Calculated properties

crystal	space group	theory	remark	energy of mixing from Ba2CaSnSe4 and Ba2CaSnS4 in the P2/m structure [meV/atom]
Ba2CaSnSe3S	Pm	TPSS	doubtful: it includes the strain energy of another functional's geometry	3.934